Calculated properties

We ran DFT-PBEsol on cubic Ba2ZnSeO6 (No. 225) and found that its formation energy is -1.88 eV atom⁻¹. We ran DFT-PBEsol on orthorhombic LaInHgS3 (No. 63) (+1% [100] uniaxial strain, lateral dimensions fixed) and found that its me* is 0.48 m0. When NaSrCoH6 (F-43m) is calculated with MACE-MPA-0 (machine-learned potential), the formation energy is -0.47 eV atom⁻¹. When tetragonal ZrTa2Fe3 (No. 123) (NM calculation) is calculated with SCAN, the D(E) averaged from about 0.4 eV below to about 0.4 eV above EF is 0.888 states/eV per atom. When tetragonal B2PN (No. 122) is calculated with WC, the me* is 0.34 m0. We ran DFT-PBEsol on CaZn (Pm-3m) and found that its elastic stiffness c44 is 32.59 GPa, its Hill-averaged Poisson ratio is 0.233, its longitudinal sound velocity vl (polycrystalline) is 4.322 km/s, its polycrystalline transverse sound velocity is 2.549 km/s and its elastic-constant Debye temperature TD is 293.1 K. When Nb2SnReSe8 (Cm) (+1.5% uniaxial strain along [010]) is calculated with GAM, the D(E) averaged from about 0.4 eV below to about 0.4 eV above EF is 0.403 states/eV per atom. We ran vdW-DF2 on tetragonal Mn2CoZnC (No. 123) and found that its D(E) averaged from about 0.2 eV below to about 0.2 eV above EF is 0.867 states/eV per atom, its spin polarization ratio near the Fermi energy is -70.11 % and its largest atomic spin magnetic moment is 2.306 Bohr magnetons. We ran DFT-PBEsol on trigonal Ba2CaSe3 (No. 164) (lattice fixed to that of Ba2CaS3) and found that its calculated band gap is 1.44 eV. When Na2UO4 (Pbam) (+1.5% shear strain between [010] and [100]) is calculated with r2SCAN+D4 (remark: doubtful), the me* is 9.25 m0. We ran AM05 on orthorhombic PbCu3InS4 (No. 40) and found that its me* is 0.43 m0. When monoclinic AuCl3 (No. 14) (+0.5% (001) biaxial strain) is calculated with r2SCAN+D3(BJ) (remark: doubtful), the directional harmonic mean hole mass ⟨1/mh*⟩⁻¹ is 2.228 m0. When cubic IrPb2 (No. 225) is calculated with vdW-DF2, the elastic stiffness c44 is 9.76 GPa, the Hill-averaged Poisson ratio is 0.390, the longitudinal sound velocity vl (polycrystalline) is 2.665 km/s, the polycrystalline transverse sound velocity is 1.134 km/s and the elastic-constant Debye temperature TD is 125.3 K. When monoclinic C22H18N2O2S4 (No. 14) is calculated with HSE06+D3(BJ), the lowest q = 0 optical phonon frequency ν_opt (minus sign if imaginary) is 23.99 cm^-1. When V2SnO6 (C2/c) (on the lattice of Ta2SnO6) is calculated with hybrid DFT (HSE06), the calculated band gap is 1.73 eV. When Ir3Rh3Al2 (Pmmm) is calculated with DFT-PBEsol, the V/N is 13.7 Å^3/atom.